Computed values

According to harmonic transition-state theory on RPBE//rev-vdW-DF2, the reaction Ir(cyclo[CCHCHCHCH])(cod)* → Ir(cod)* + cyclo[CCHCHCHCH]* on Ir(100) (cod: 1,5-cyclooctadiene) (remark: an adsorbate's ring lies on the surface, and has nearly left its metal; only an estimate, as no saddle converged) has a 200 °C forward rate constant, log10(k/s⁻¹) of 10.0, a 300 °C forward rate constant, log10(k/s⁻¹) of 10.5 and a 400 °C forward rate constant, log10(k/s⁻¹) of 10.8. According to harmonic transition-state theory on RPBE//rev-vdW-DF2, the dissociation of adsorbed MoOCl3 into adsorbed MoOCl2 and Cl on NH-precovered Mo(110) (10.7 NH per nm²) (1.12 nm² cell) (remark: the layer rearranges into a higher form than its reference, and a lower one may exist; it may split as it lands; may be too fast, as any rise to the separated fragments isn't counted) has a 200 °C forward rate constant, log10(k/s⁻¹) of 9.5, a 300 °C forward rate constant, log10(k/s⁻¹) of 10.0 and a 400 °C forward rate constant, log10(k/s⁻¹) of 10.4. At the harmonic transition-state theory on r2SCAN+rVV10//rev-vdW-DF2 level, the dissociation of adsorbed CF2O into adsorbed CF2 and O on Pt(111) (remark: the same calculation in rev-vdW-DF2 missed its lab check on barriers) shows a 200 °C forward rate constant, log10(k/s⁻¹) of -1.8, a 300 °C forward rate constant, log10(k/s⁻¹) of 0.4, a 400 °C forward rate constant, log10(k/s⁻¹) of 2.0, a log10 of the reverse reaction rate per site in s⁻¹ at unit coverages and 300 °C of 3.6 and a log10 γ at 300 °C, γ = reaction probability per gas-surface collision of -12.0. According to harmonic transition-state theory on optB88-vdW//rev-vdW-DF2, the reaction Si2Cl6* → SiCl2SiCl3* + Cl* on Si/Ti-terminated C54-TiSi2(131) (axes a < b < c) (remark: the same calculation in rev-vdW-DF2 missed its lab check on barriers; the saddle is mainly another motion than the bond's breaking) has a 200 °C forward rate constant, log10(k/s⁻¹) of 11.2, a 300 °C forward rate constant, log10(k/s⁻¹) of 11.4, a 400 °C forward rate constant, log10(k/s⁻¹) of 11.6, a log10 of the reverse reaction rate per site in s⁻¹ at unit coverages and 300 °C of -11.9 and a log10 γ at 300 °C, γ = reaction probability per gas-surface collision of 0.0.